Within r2SCAN meta-GGA, Rb2Nd(NO3)5·4H2O (space group Cc, #9) is found to have a m*_h (3° off [101]) of 33 m0.
SrYAgSe3 (space group P2_1/m, #11) was studied in r2SCAN+rVV10, where its b-axis hole effective mass equals 0.34 m0, its hole effective mass at 4° from the normal to the bc plane equals 2.4 m0 and its hole eff. mass (4° from c) equals 10 m0.
Within r2SCAN meta-GGA, RbCuInF6 (space group Imma, #74) is found to have a hole mass parallel to the c-axis of 12 m0, a b-axis hole effective mass of 15 m0 and an a-axis hole effective mass of 49 m0.
Within r2SCAN+U, Li4VCl6F (space group R3m, #160) is found to have an effective hole mass parallel to the ab plane of 4.6 m0 and a hole mass parallel to the c-axis of 6.1 m0.
Within r2SCAN meta-GGA, Hg3ZrS2F6 (space group P-3m1, #164) is found to have an effective hole mass parallel to the ab plane of 4.3 m0 and a hole mass parallel to the c-axis of 2.6 m0.
Within r2SCAN+rVV10, RbNpS2 (space group R-3m, #166) is found to have an effective hole mass parallel to the ab plane of 0.77 m0 and a hole mass parallel to the c-axis of 6.0 m0.
Within r2SCAN+rVV10, C12H14Cl2N2Sn (space group P2_1/c, #14) is found to have a m*_h (21° off [10−1]) of 6.8 m0, a b-axis hole effective mass of 7.9 m0 and a m*_h (8° off [101]) of 9.2 m0.
C20H20N4 (space group P-1) was studied in r2SCAN+rVV10, where its m*_h (16° off [1−10]) equals 13 m0 and its hole eff. mass (18° from c) equals 17 m0.